Simulation summary

compound; symmetry; functional; remark; magnetic moment per atom [μB per atom]
yttrium bismuth technetium oxide YBi₂TcO₈; C2/m; r2SCAN; -; 0.00
K2Si4O9; P-3; r2SCAN; -; 0.00
Ba2La7In3O3; Cmmm; PBE; -; 0.00
orthorhombic Ca₂Si; -; r²SCAN+rVV10; -; 0.00
strontium lanthanum aluminum oxide SrLaAlO₄; Cmcm; r2SCAN; -; 0.00
ZnSnV2O8; C2/m; r2SCAN; -; 0.00
ruthenium gallium germanide Ru₂GaGe; Fm3̄m; r2SCAN; -; 0.00
praseodymium platinum boride PrPt₆B₂; P6/mmm; r2SCAN; 4f moments left out; 0.00
Ir2Si; Fm-3m; r2SCAN; -; 0.00
cesium lithium scandium bromide Cs₂LiScBr₆; P6₃mc; r²SCAN+rVV10; -; 0.00
B6 H1 Ti3; R3; r2SCAN; -; 0.00
spinel CuRh2S4; Fd-3m; r2SCAN; -; 0.00